Formula; Space group; Case; Method; Result; measured
orthorhombic Nb2TaGe6; C222, no. 21; -; DFT-r2SCAN; "shear modulus of elasticity 117 GPa; elastic modulus (E) 282 GPa"; -
monoclinic Ti9Hf3K4N16; Pm, no. 6; -; DFT-r2SCAN; "shear modulus of elasticity 109 GPa; elastic modulus (E) 270 GPa"; -
trigonal GaAg20Co17Ge3(0001); P-3, no. 147; -; DFT-r2SCAN; E_surf 0.85 J/m2; -
triclinic BaSe3S4; P-1, no. 2; -; r²SCAN+rVV10; volume per atom 27.0 Å3/atom; -
monoclinic Ir; Cm, no. 8; -; DFT-r2SCAN; calculated band gap 0.00 eV; Ir (fcc, Fm-3m): band gap 0 eV (a metal, no gap)
rhombohedral Bi12Se19; R-3m, no. 166; -; r²SCAN+rVV10; ΔEf -0.38 eV/atom; -
orthorhombic Hg2Rh2Sc; Cmmm, no. 65; NSP calculation; DFT-r2SCAN; ΔEf -0.40 eV/atom; -
monoclinic Zn8Ta7O24(HCO3); Pm, no. 6; -; r²SCANh; "volumetric mass density 6.39 g/cm^3; signed distance to the hull of all other phases (positive above) 154 meV atom⁻¹"; -
tetragonal CuAgBaSiSe4; I-4, no. 82; -; DFT-HSE06; "calculated minimum direct energy gap 2.09 eV; calculated band gap in the presence of spin-orbit coupling 1.58 eV"; -
La2AlIrO6; P21/c; -; DFT-PBEsol; ΔEf -2.71 eV/atom; -
triclinic Sn8Zn8Cu15LiOTe7Se24; P1, no. 1; -; HSEsol; "volumetric mass density 5.73 g/cm^3; signed distance to the hull of all other phases (positive above) 36 meV atom⁻¹"; -
V3Ni9Cu3Zn; P21/m; -; DFT-r2SCAN; "volumetric mass density 8.75 g/cm^3; signed distance to the hull of all other phases (positive above) 29 meV atom⁻¹; cohesive energy 4.47 eV/atom; density of states at the Fermi level 0.61 per eV per atom"; -